We ran PBEsol+SOC on UBC [Cmcm] and found that its cell volume per atom is 11.5 A^3/atom.